Simulation summary

[r2SCAN+U+rVV10] KCuHgCl₅ [C2/c, no. 15]: number of electrons in occupied 3p states per Cl atom = 5.6, mean energy of the filled chlorine 3p states measured from the valence band edge = -1.84 eV
[HSE] NiU₂O₆ [P321, no. 150]: theoretical minimum direct band gap = 3.73 eV